Simulation summary

As₂Ga₃GeSb (space group Imm2), (1 7 2)-oriented surface by r2SCAN+rVV10 -> γ_surf 0.8 J m-2
MoSi (space group P6̄m2), (101̄1)-oriented surface by DFT-r2SCAN -> γ_surf 2.6 J m-2
Be₄Cu₃Pt (space group I4/mmm), (1 0 3)-oriented surface by DFT-r2SCAN -> γ_surf 1.9 J m-2
CsS₆Sn₄Tl₃ (space group P1̄), (1̄ 1 1)-oriented surface by r2SCAN+rVV10 -> γ_surf 0.3 J m-2
RbAuO2 (space group Pmmm), (100) surface by DFT-r2SCAN (remark: may be polar) -> γ_surf 1.0 J m-2
C₃Sc₄ (space group I4̄3d), (3 3 2)-oriented surface by DFT-r2SCAN (remark: may be polar) -> γ_surf 2.1 J m-2
Sc3TiN3 (space group Cm), (31-1) surface by DFT-r2SCAN -> γ_surf 1.4 J m-2
BaInNb₂O₆ (space group Fm3̄m), (2 1 1)-oriented surface by DFT-r2SCAN -> γ_surf 0.9 J m-2
Co₈Ga₃Mn₄Sc (space group Pm3̄m), (2 1 0)-oriented surface by DFT-r2SCAN -> γ_surf 2.0 J m-2
Be₄MgSe₅ (space group P2₁), (0 0 1)-oriented surface by r2SCAN+rVV10 -> γ_surf 0.6 J m-2
N₃ScTi₃ (space group Cm), (0 0 1)-oriented surface by DFT-r2SCAN -> γ_surf 2.2 J m-2
Ag₃Au₃Ge₁₀P₁₂ (space group C2), (1 1 1)-oriented surface by r2SCAN+rVV10 (remark: may be polar) -> γ_surf 1.0 J m-2
AlAs₄Ga₇Sb₄ (space group P4̄2m), (1 0 2)-oriented surface by r2SCAN+rVV10 -> γ_surf 0.7 J m-2
SbScTe₃ (space group C2/c), (0 1 0)-oriented surface by r2SCAN+rVV10 -> γ_surf 0.3 J m-2
BaPTe3 (space group P21/c), (110) surface by DFT-r2SCAN -> γ_surf 0.2 J m-2
Mo2MnB2 (space group P4/mbm), (221) surface by DFT-r2SCAN -> γ_surf 3.3 J m-2